DFT results

[r2SCAN] orthorhombic SrRu2Ge2 in Fddd: a-axis length = 6.159 Å, cell length b = 10.40 Å, c lattice constant = 12.81 Å, ρ = 7.045 g/cc, average nearest-neighbor distance = 2.568 Å, closest atom–atom distance = 2.378 Å